- the gas-phase dissociation WF6(SMe2)⁻ (in loosely held pieces) → WF5(SMe2) + F⁻: ωB97M-V//ωB97X-D3(BJ) (remark: not checked against measurements) E_diss at 0 K 3.78 eV
- aqueous-phase [Cu(C3H4N2)2(H2O)4]2+, octahedral, doublet, ligand bound by 2 ring N, protonated at ring N ×2; ligand, in any protonation state: imidazole: ωB97M-V/SMD//B3LYP-D4 with no outer waters highest occupied molecular orbital (HOMO) energy -9.327 eV, LUMO level (possibly a diffuse orbital) -0.547 eV, Gibbs energy of solvation in a continuum solvent -749.3 kJ/mol, dipole moment about the center of mass 3.56 D
- zincblende Ge0.5Si0.5 in F-43m, Zn interstitial (Zn_{i}), ordered structure, neutral charge state, defect concentration 1×10²⁰ cm⁻³: HSE06 (partly with r²SCAN force constants) + T-matrix and Boltzmann transport (remark: the same calculation in r2SCAN missed its lab check; from a small supercell, whose images affect the defect strongly; the real, disordered material conducts heat much less well) reduction in lattice thermal conductivity at 300 K 61 %, 300 K thermal resistivity rise due to defects 12 m K/kW
- 8-formula-unit SrTiO3 perovskite supercell with 2 Hf substituted for Ti, single SQS, fully relaxed, space group Cc, pseudocubic a ≤ b ≤ c: r²SCAN+rVV10 (remark: not checked against measurements; functionals give different space groups; the cell is polar, so this may be a frozen ferroelectric's response; omits the quantum motion that keeps real SrTiO3 non-polar; includes local shifts around the defects) ionic polarisation using formal charges 13.8 μC/cm2